InGa3P2Sb2 (space group Pm); HSEsol; bulk modulus 67 GPa
NiPtGeO6 (space group Cm); rVV10; bulk modulus 80 GPa
IrTeI (space group No. 156); PET-MAD-S 1.6+D3(BJ) (machine-learned potential); bulk modulus 33 GPa
Ti3NbN4 (space group No. 221); GAM; bulk modulus 263 GPa
AuAgIn (space group No. 216); GGA-PBEsol; bulk modulus 88 GPa
ScPdPtSn (space group F-43m); HSE; bulk modulus 148 GPa
Rb4TeSeS4 (space group No. 8); GGA-PBEsol; bulk modulus 18 GPa
In2SeI4 (space group No. 139); PET-OMAD-S (machine-learned potential); bulk modulus 16 GPa
Sn3Se2Te (space group P21/m); GGA-PBEsol; bulk modulus 52 GPa
AuGaSe2 (space group No. 84); PET-OMat-S (machine-learned potential); bulk modulus 7 GPa
TaVN (space group P31m); MACE-MPA-0 (machine-learned potential); bulk modulus 250 GPa
RhPt3 (space group No. 47); r²SCAN; bulk modulus 276 GPa
TiAl4 (space group No. 139); GGA-PBEsol; bulk modulus 96 GPa
Mg2Zn2SnGeO8 (space group No. 12); GGA-PBEsol; bulk modulus 154 GPa
Ti2Zn (space group No. 194); MACE-MPA-0 (machine-learned potential); bulk modulus 111 GPa
Sr3CaSb8 (space group No. 8); GGA-PBEsol; bulk modulus 37 GPa
Sc2PC (space group No. 166); GGA-PBEsol; bulk modulus 126 GPa
Sr2NiCuSb2 (space group P-6m2); GGA-PBEsol; bulk modulus 59 GPa
Ga2Al2AsSb3 (space group No. 156); PET-OMat-S (machine-learned potential); bulk modulus 48 GPa
ScPd4ZnGa2 (space group No. 123); HSE; bulk modulus 143 GPa
Al5PAs2Sb2 (space group No. 44); GGA-PBEsol; bulk modulus 66 GPa
ZrMoSn2S8 (space group C2/m); PET-MAD-S 1.6 (machine-learned potential); bulk modulus 39 GPa
BaMgCu2 (space group No. 160); GGA-PBEsol; bulk modulus 36 GPa
NbTiMn4 (space group F-43m); GGA-PBEsol; bulk modulus 230 GPa
Mg2Sc3Cu (space group No. 123); GGA-PBEsol; bulk modulus 58 GPa
NaCl-type yttrium phosphide; GGA-PBEsol; bulk modulus 92 GPa
Fe4BiAs (space group No. 74); GGA-PBEsol; bulk modulus 82 GPa
Ir6SnPb5 (space group No. 155); GGA-PBEsol; bulk modulus 149 GPa
Sc3RuRh2 (space group No. 164); PET-OMAD-S (machine-learned potential); bulk modulus 141 GPa
RuIr7 (space group No. 225); PET-OMat-S (machine-learned potential); bulk modulus 329 GPa
RhCuAg4 (space group No. 47); r²SCAN; bulk modulus 128 GPa
TaNbPt2Pd8 (space group No. 12); GGA-PBEsol; bulk modulus 225 GPa